Crystal; Symmetry; System; Method; Remark; Result
zinc-blende SiGe; F-43m; C on Si's site next to a vacancy of Si, an ordered alloy, charge -1, spin 1/2, about Cs symmetry, nucleus: Ge with 3 Si at 2.41 to 2.44 Å, with the most spin, mean of 2 alike; hybrid DFT (HSE06); "the ground state is unsure; may be spin-contaminated; the isotropic part lacks core polarization"; "principal ⁷³Ge hyperfine value (smallest in size) -144 MHz; principal ⁷³Ge hyperfine value (middle in size) -145 MHz; principal ⁷³Ge hyperfine value (largest in size) -185 MHz"
CH₂CH(O)CHC(a) → CHCH(O)CHC(a) + H(a) on the Ir(111) facet; -; -; r²SCAN+rVV10//rev-vdW-DF2; the same calculation in rev-vdW-DF2 missed its lab check; activation barrier from the adsorbed reactant 0.70 eV
5-atom Al cluster on Ru(0001), with a full layer of H in fcc hollows; -; non-reacted adsorption configuration; r²SCAN+rVV10; "this method missed its lab check; a larger cell may hold a lower, longer shape; rests on an intact structure that is metastable against reacting with the surface"; energy of the heaped or upright form less the flat-lying form 0.39 eV
HNMe2 adsorbed on α-quartz SiO2(0001) with 9.7 geminal silanols per nm²; -; intact molecule, surface coverage 0.70 nm^-2; r²SCAN+rVV10; this method missed its lab check; adsorption energy (negative if bound) -0.81 eV
neutral Ar atom interacting with a neutral Tl atom in vacuum; -; state: lowest found, energy reference: free atoms; scalar-relativistic PBE0; not checked against measurements; "interaction energy (0.3 Å apart) 8444.2 eV; interaction energy (0.35 Å apart) 5697.7 eV; interaction energy (0.4 Å apart) 3956.3 eV; interaction energy (0.45 Å apart) 2813.3 eV; interaction energy (0.5 Å apart) 2052.3 eV; interaction energy (0.6 Å apart) 1169.7 eV"
Co atom dissolved interstitially in amorphous InGaZnO₄; -; defect charge +2, energetically preferred site of each cell, arithmetic mean over cells; DFT (r2SCAN); "this method missed its lab check; a learned potential made the glass"; distance from Co to its nearest atom 1.93 Å
nitrogen incorporated in place of oxygen in an amorphous Ga-Zn-O network (Ga-to-Zn ratio of 2 to 1); -; at an O site with original Ga–O bonds of 1.85 and 2.03 Å and Zn–O bonds of 2.12 and 2.15 Å; DFT (r2SCAN); "a learned potential made the glass; not checked against measurements, and a related check on crystals missed; a single hole may be bound too weakly; one site in one model"; "transition level below conduction band (0/-1) 1.10 eV; transition level above valence band (0/-1) 0.53 eV"
amorphous In-Ga-Zn-O (In:Ga:Zn = 1:3:6); -; "O atom (bonded to 1 In, 1 Ga and 2 Zn; 3.35 Å from the defect) at interstitial H (charge +1; as a hydroxyl; nearest metals Ga at 2.4 Å, Zn at 2.4 Å, Zn at 2.6 Å, Ga at 3.2 Å and Zn at 3.4 Å)"; DFT (r2SCAN); "such values missed their lab check; a learned potential made the glass"; "quadrupole coupling C_Q of ¹⁷O -1.80 MHz; field-gradient asymmetry η 0.59"